First-principles data

Crystal, Case, Method, Remark, Stable charge state at the VBM of amorphous HfO2 [e], Defect charge state with the Fermi level at the conduction band edge of amorphous HfO2 [e]
regular Si atom (as a self-trapping site) near the interface of amorphous HfO2 on amorphous SiO2, "interface 1, depth 2.2 Å into a-SiO2, 4 oxygen neighbors", TASK, one site in one model; shallow levels aren't counted; a charge that is stable in HSE06 wasn't tried in r2SCAN, 0.00, -2